Simulation summary

ordered ScTe0.5Se0.5 (No. 187), +4.5% uniaxial strain along [0001], other dimensions held
functional: DFT (PBEsol)
resistivity at 300 K: 55 μΩ cm

MgLaAgIn (No. 216)
functional: DFT (PBEsol)
bulk modulus: 60 GPa